First-principles data

Q: What does DFT-r2SCAN give for B-type Sc2O3?
A: The E_form is -3.79 eV/atom.
As measured, Sc2O3 (cubic, Ia-3) has a formation enthalpy of -1909 kJ/mol, or -3.957 eV/atom.

Q: What does DFT-r2SCAN give for LiAl2NbN4 (space group P2/m)?
A: The E_form is -1.17 eV/atom.

Q: What does r2SCAN+rVV10 give for Lu3As2Se (space group Immm)?
A: The E_form is -1.82 eV/atom.

Task: estimate the r2SCAN+rVV10 result for MgSb2Te4 (space group R-3m).
Answer: E_form -0.37 eV/atom

Q: What does r2SCAN+rVV10 give for Sr2Bi4Ti5O18 (space group Aea2)?
A: The E_form is -2.76 eV/atom.

Q: What does DFT-r2SCAN give for ZrTi4C5 (space group I4/m)?
A: The E_form is -0.93 eV/atom.

Q: What does DFT-r2SCAN give for NbSiB (space group Cmcm)?
A: The E_form is -0.61 eV/atom.

Q: What does DFT-r2SCAN give for hexagonal Li2O2 (space group P6_3/mmc)?
A: The E_form is -1.53 eV/atom.
Experimentally, it has a formation enthalpy of -636 kJ/mol (298 K).

Task: estimate the HSEsol result for Rb2Sn4TeI8 (space group I4/m).
Answer: E_form -0.76 eV/atom

Q: What does DFT-PBEsol give for Sc4MgHfOs4 (space group P4/m)?
A: The E_form is -0.37 eV/atom.

Task: estimate the r2SCAN+rVV10 result for (SF3)(BF4) (space group Pnma).
Answer: E_form -2.39 eV/atom
Experimentally, (SF3)(BF4) (phase not stated) has a formation enthalpy of -2025 kJ/mol (298 K).

Q: What does r2SCAN+D4 give for YCBr (space group C2/m)?
A: The E_form is -1.30 eV/atom.

Task: estimate the r2SCAN+U result for Cr12O17S (space group P2/c).
Answer: E_form -2.24 eV/atom

Task: estimate the DFT-r2SCAN result for TcRh (space group Pmma).
Answer: E_form -0.20 eV/atom

Task: estimate the DFT-r2SCAN result for Sr5La19Bi3S29 (space group P1).
Answer: E_form -2.34 eV/atom

Q: What does DFT-PBEsol give for Y2PaTc2 (space group C2/c)?
A: The E_form is -0.23 eV/atom.

Q: What does DFT-r2SCAN give for Hf3Ti2SiO12 (space group I41/a)?
A: The E_form is -3.49 eV/atom.

Task: estimate the DFT-r2SCAN result for CuAu-ordered CuGaS2 (space group P-4m2).
Answer: E_form -0.70 eV/atom

Q: What does DFT-r2SCAN give for BiReO4 (space group Cmcm)?
A: The E_form is -1.58 eV/atom.

Q: What does DFT-r2SCAN give for Sr8Zr2Ta19Fe19Co2Sb21S8 (space group Imm2)?
A: The E_form is -0.66 eV/atom.

Q: What does DFT-r2SCAN give for RbWSbO6 (space group P4_122)?
A: The E_form is -2.08 eV/atom.

Task: estimate the DFT-r2SCAN result for AgCd3 (space group Pmmn).
Answer: E_form -0.05 eV/atom
In the lab, AgCd3 (P63/mmc) shows a formation enthalpy of -20.6 kJ/mol (298 K).

Task: estimate the DFT-r2SCAN result for UTe7O24 (space group R-3).
Answer: E_form -1.20 eV/atom

Task: estimate the HSEsol result for SrTa2Si4O14 (space group Pc).
Answer: E_form -3.06 eV/atom